Simulation summary

Q: What does BEEF-vdW give for Mn3Fe3PtCo (P4mm) (-0.75% equibiaxial strain in (001)) (remark: doubtful)?
A: The calculated electronic band gap is 0.0 eV.

Task: estimate the DFT-r2SCAN result for Ga2AlB2P5 (R3m).
Answer: calculated electronic band gap 0.9 eV